| formula | case | theory | remark | result |
|---|---|---|---|---|
| cleavage of SiH2I2* into SiHI2* + H* on a tetragonal MoSi2(112) slab terminated by Si and pre-covered by 9.7 CO per nm² | slab cell with a surface area of 1.24 nm² | harmonic transition-state theory on optB88-vdW//rev-vdW-DF2 | the same calculation in rev-vdW-DF2 missed its lab check on clean surfaces' barriers; the surface itself rearranges; the layer rearranges into a lower form than its reference; an adsorbed state may be short-lived; the layer has a lower arrangement that the search missed; counts from the reactant's rearranged layer; the top may be too high, as its layer is in a higher form than the reactant's; may include a further rebuilding of the surface | log10(k_1/s⁻¹), forward step, T = 200 °C -26.9; log10(k_1/s⁻¹), forward step, T = 300 °C -19.9; log10(k_1/s⁻¹), forward step, T = 400 °C -14.9 |
| Pca2₁ ZrO2 with 12.5% Sc on cation sites, compensated by vacancies on 3.12% of O sites | film orientation (111), 0% biaxial strain, Zr28Sc4O62 simulation cell, one quasi-random structure | r2SCAN+rVV10 | the polar phase is strongly distorted | Sc effective coordination number 6.2; average first-shell bond length of Sc 2.136 Å; Zr effective coordination number 6.5; average first-shell bond length of Zr 2.140 Å; O effective coordination number 3.4; average first-shell bond length of O 2.141 Å |
| reaction Al(Me-amd)I* → Al(Me-amd)* + I* on Al-terminated NiAl(100) | Me-amd: N,N'-dimethylacetamidinate | RPBE//rev-vdW-DF2 | - | activation energy from the adsorbed reactant 0.72 eV |
| amorphous HfO2 with 6.7 OH per nm² | band of the Hf-O stretch of OH bonded to two Hf (mixed with the Hf-Cl stretch of Cl bonded to Hf; the lower in wavenumber of 2 such; one mode per cell) at the reacting site after the step O-HfCl3* + H2O → O-HfCl2(OH)* + HCl (earlier: HfCl4 binds at O-H and loses Cl as HCl), 1.2 nm² cell | r2SCAN+rVV10 | such values missed their lab check in r2SCAN+rVV10; one small patch, and a learned potential made the glass; the product may have lower forms; less sure, as it couples to atoms that were held | harmonic frequency 349 cm-1; harmonic vibrational frequency upon H-to-D isotopic substitution 346 cm-1 |
| cleavage of CF2C(O)CHC(CF3)O* into CF3C(O)CHC(CF)O* and F* on the Al/Cu-terminated (101) surface of θ-phase CuAl2 | - | optB88-vdW//rev-vdW-DF2 | not checked against measurements | energy of reaction with all species adsorbed separately -2.30 eV |
| t-phase HfO2 (space group P42/nmc) with 12.5 cation% Al and 6.25 cation% W | 0 GPa, Hf26Al4W2O64 quasirandom supercell, single configuration | r2SCAN+rVV10 | the tetragonal cell is distorted, and is tetragonal only on average | cell volume normalised by the number of cation sites 32.66 Å³ |
| a shorted capacitor of polar (Pca21) HfO2 (001) between W(110) electrodes | 8 cation planes thick, bcc W strained to fit the film, abrupt single-domain model, polarization counted from cubic fluorite, with 1 O removed for each outermost cation at its top interface, polarized toward the top interface, planes counted from the interface that the polarization points away from | r2SCAN+rVV10 | not checked against measurements | average atoms-in-molecules (AIM) charge per cation in cation layer 7 2.63 e; average atoms-in-molecules (AIM) charge per cation in cation layer 8 1.87 e |
| a-Y2O3 | one Ar atom, at one cell's bottleneck, in a ring of 5 Y and 5 O atoms, centred 1.91 Å from the nearest atom of the undisturbed glass, closest contact Ar to O 2.38 Å | transition-state theory on r2SCAN+rVV10 | not checked against measurements; a learned potential made the glass; bonds of the glass change; uncertain by an order of magnitude or more; a real film may be far more permeable | log10 of that cell's dilute-gas permeability in mol/(m s Pa) at 25 °C -65.8; log10 of that cell's dilute-gas permeability in mol/(m s Pa) at 200 °C -46.8; log10 of that cell's dilute-gas permeability in mol/(m s Pa) at 400 °C -37.2 |